Simulation summary

compound & space group & functional & 4p-projected electron count per Rb site in the occupied bands & centroid of the occupied Rb 4p PDOS (E_VBM = 0) [eV] & 6d-projected electron count per Pa site in the occupied bands & centroid of the occupied Pa 6d PDOS (E_VBM = 0) [eV] & 5f-projected electron count per Pa site in the occupied bands & centroid of the occupied Pa 5f PDOS (E_VBM = 0) [eV] \\
\hline
Rb3Be2PaO6 & P-3m1 & DFT (r2SCAN) & 5.9 & -9.87 & 1.7 & -2.82 & 1.5 & -1.67 \\